Task: estimate the r²SCAN result for a (10-12)-oriented surface of barium copper phosphide BaCuP (#194) (outermost layer CuP, subsurface 2 Ba).
Answer: displacement of surface copper atoms away from the middle of the slab -0.37 Å and displacement of surface phosphorus atoms away from the middle of the slab -0.22 Å

Q: What does r²SCAN give for a (10-10)-oriented surface of barium iron nitride Ba3FeN3 (#176) (outermost layer Ba, subsurface N)?
A: The displacement of surface barium atoms away from the middle of the slab is -0.17 Å.

Task: estimate the r²SCAN result for a (1 0 1)-oriented surface of Mg-Rh-Al compound MgRh3Al2 (#123) (outermost layer RhAl, subsurface MgRh).
Answer: displacement of surface rhodium atoms away from the middle of the slab -0.12 Å and displacement of surface aluminum atoms away from the middle of the slab -0.21 Å

Task: estimate the r²SCAN result for a (11-20)-oriented surface of cesium sodium molybdenum oxide Cs3NaMo2O8 (#164) (outermost layer 2 O, subsurface Cs3NaMo2O4).
Answer: displacement of surface oxygen atoms away from the middle of the slab -0.03 Å